La2MgAg (P4/mmm) by r²SCAN -> La 5d projected DOS at the Fermi level (states/eV per La atom) 1.52, La 4f projected DOS at the Fermi level (states/eV per La atom) 0.11, Ag 4d projected DOS at the Fermi level (states/eV per Ag atom) 0.098